| Crystal | Space group | Case | Method | Result |
|---|---|---|---|---|
| Rb4Hg2O | C2/m | (110) facet, 12.3 Å thick film | DFT-HSE06 | calculated energy band gap 0.0 eV |
| La2RuNi3Si4 | P-4m2 | - | DFT-PBEsol | average DOS within approximately ±0.4 eV of the Fermi level 0.507 states/eV per atom |